crystal; space group; system; method; remark; result
monoclinic Co1 Cu4 Ni1; Cm; -; r²SCAN; -; magnetic moment 0.4 Bohr magnetons per atom
trigonal N6 Nb2 Ta1 Zr3; P3m1; -; mTASK; -; DOS within ~0.4 eV of EF 0.292 states/eV per atom
hexagonal Pt1 Si1 Ti1; P63mc; -; HSE06; -; DOS within ~0.4 eV of EF 0.246 states/eV per atom
triclinic Ge1 Sn1; P-1; Sb at the Sn position (site 2 of 3), 1 in 12; r²SCAN; -; substitutional energy 0.5 eV
trigonal Hg1 Mg2 S4 Zn1 (11-20); P3m1; 9.9 Å film; PBEsol; -; electron affinity (EA) 4.1 eV
tetragonal La1 Pd6 Sc1; P4/mmm; neutral vacancy on the Pd sublattice (next to 8 Pd and 4 Sc), 32-atom cell, from the pure elements; optB86b-vdW; doubtful: it includes the strain energy of another functional's geometry; E_f 2.0 eV
orthorhombic Ag1 Ba4 Pb4 Zn3; Imm2; -; SevenNet-l3i5 (machine-learned potential); -; K0 31 GPa
tetragonal C1 Co1 Cu1 La2; P4/mmm; neutral vacancy on the Co sublattice, 30-atom cell, from the pure elements; r²SCAN; -; E_f 2.8 eV
Ga4Si2SeS; I-4; -; PET-OMat-S (machine-learned potential); -; "aggregate shear-wave velocity VS 3.015 km/s; Debye characteristic temperature from elastic data 349.3 K"
rhombohedral C3 Nb2 Ta1 Ti1; R3m; -; r²SCAN+D3(BJ); -; DOS within ~0.4 eV of EF 0.417 states/eV per atom
Mg3BN3; P4/mmm; P substituting for B, 1 in 8; HSE06; doubtful: a hybrid seldom loses a moment, so this one has probably kept a false state from its start; "theoretical largest energy gap near the Fermi level 0.746 eV; theoretical energy separation between the highest filled and lowest empty states 0.000 eV; total magnetic moment per cell 0.004 μ_B; highest spin moment of any atom 0.136 μ_B"
orthorhombic Cr6 Pt1 Rh5 (001); Immm; 5.6 Å film; v2-sregTM; doubtful; E_vac − EF 4.8 eV
monoclinic Mo2 S1 Se4 Te1 W1; Cm; -; r²SCAN+rVV10; -; "volumetric mass density 7.422 g/cm^3; mean NN distance 2.511 Å; a-axis length 17.25 Å; unit-cell edge length b 3.325 Å; lattice parameter c 6.943 Å; β angle of the conventional unit cell 107.0 degrees"
trigonal Al1 B5 N6; P3m1; Si at the B position (site 3 of 5), 20% Si; PBEsol; doubtful; "total magnetic moment per cell 0.091 μ_B; highest spin moment of any atom 0.013 μ_B"
tetragonal Ge2 La2 O1 Y2; I4/mmm; N at the O position, 1 in 5; HSE06; doubtful: the average over energy may be far from the value at the Fermi level itself, and can even change the other way; DOS within ~0.4 eV of EF 0.612 states/eV per atom
orthorhombic Ni2 Si1 Sr1 (100); Pmmn; 4.0 Å film; SG4; -; E_vac − EF 3.2 eV
orthorhombic Ca1 Ir2 Sn2; Cmme; Sr at the Ca position, 1 in 6; r²SCAN+SOC; doubtful: it includes the strain energy of another functional's geometry; substitutional energy -0.1 eV
tetragonal Ag2 Si1 Te4 Zn1; I-4; Sb at the Si position, 12.5% Sb; PBEsol; doubtful; "total magnetic moment per cell 0.235 μ_B; highest spin moment of any atom 0.023 μ_B"
tetragonal Cs1 Na2 S4 Ta1 (100); I-42m; 10.8 Å film; TM; doubtful: it includes the strain energy of another functional's geometry; surface energy γ 0.3 J/m²
LiCrBr4; -; neutral Cr vacancy in a sheet, 36-atom cell; PBEsol; -; E_vac − EF 6.4 eV
trigonal Pt1 S1 Te3 Ti1; P3m1; neutral antisite Pt on the Ti sublattice, 24-atom cell; r²SCAN+D3(BJ); -; "DOS within ~0.4 eV of EF 0.396 states/eV per atom; electron spin polarization in an energy window around EF 16.80 %; highest spin moment of any atom 0.167 μ_B"
monoclinic Hf1 Se1 Te1; C2/m; nanosheet, 1 layer; rVV10; -; E_vac − EF 4.9 eV
monoclinic zinc molybdenum oxide; P21/c; -; PBEsol; -; "a-axis length 6.002 Å; unit-cell edge length b 10.23 Å; lattice parameter c 11.79 Å; β angle of the conventional unit cell 120.4 degrees"
rhombohedral Cl2 F2 La2 Se1; R-3m; -; vdW-DF2; -; formation energy per atom -3.4 eV atom⁻¹